We ran PBEsol on a Nb3Ti3Ge2Si(10-10) slab [P-62m] (11.8 Å thin film) and found that its work function Φ is 4.15 eV.